Simulation summary

[r2SCAN] cobalt palladium phosphide CoPdP (P4/nmm), (100) surface plane, half a plane of CoPdP termination above CoPdP: work function Φ = 4.7 eV
[r2SCAN+rVV10 with HSE06 band edges] ZnSnSbAs (Cc), Nb atom occupying a Sn lattice site, in the growth that favours it most: formation energy ΔE_f with the Fermi level at the center of the bandgap = 2.34 eV
[r2SCAN with HSE06 band edges] Li8N2Te (I41md), Si on N's site, in the growth that favours it most (remark: further charges may be stable): formation energy ΔE_f with the Fermi level at the center of the bandgap = 3.86 eV
[HSE06] antimony trioxide (Sb2O3) (Pccn), Sb self-interstitial: ε(3+/+) − E_v = 1.90 eV, E_c − ε(3+/+) = 1.29 eV, ε(+/-) − E_v = 2.26 eV, E_c − ε(+/-) = 0.93 eV